harmonic transition-state theory on r2SCAN+rVV10//rev-vdW-DF2 gives the splitting of surface-bound Si3H8 into adsorbed SiH3SiH2SiH2 and one hydrogen adatom on the silicon-terminated (110) face of Mo3Si precovered with 14.8 fluorine atoms per square nanometer (cell cross-section 1.35 nm^2) (remark: the same calculation in rev-vdW-DF2 missed its lab check on clean surfaces' barriers; the surface itself rearranges; the layer rearranges into a lower form than its reference; the layer has a lower arrangement that the search missed; counts from the reactant's rearranged layer; the top may be too high, as its layer is in a higher form than the reactant's; may include a further rebuilding of the surface) a 300 °C reverse rate constant per site at unit coverages, log10(k/s⁻¹) of 4.2. harmonic transition-state theory on RPBE//rev-vdW-DF2 gives the MoSi2(110) surface step C2H6(a) → C2H5(a) + H(a) (tetragonal phase, Mo/Si-terminated) a 300 °C reverse rate constant per site at unit coverages, log10(k/s⁻¹) of 9.3 and a log₁₀ of the surface reaction probability per collision from the gas phase at 300 °C of -12.9. harmonic transition-state theory on RPBE//rev-vdW-DF2 gives the Langmuir–Hinshelwood step HCOOH* + O* → HCOO* + OH* on the (10-15) surface of Ru precovered with 8.9 O per nm² (cell cross-section 1.35 nm^2) (remark: the layer rearranges into a higher form than its reference, and a lower one may exist; the search may have missed a lower arrangement of the layer) a 300 °C reverse rate constant per site at unit coverages, log10(k/s⁻¹) of 7.2. harmonic transition-state theory on RPBE//rev-vdW-DF2 predicts that the Langmuir–Hinshelwood step BH3* + F* → BH2* + HF* on the (211) surface of Ir precovered with 12.8 F per nm² (cell cross-section 1.09 nm^2) (remark: a bond is so stretched that an adsorbate may be little more than its pieces; the layer rearranges into a higher form than its reference, and a lower one may exist; an adsorbed state may be short-lived) has a 300 °C reverse rate constant per site at unit coverages, log10(k/s⁻¹) of -2.4.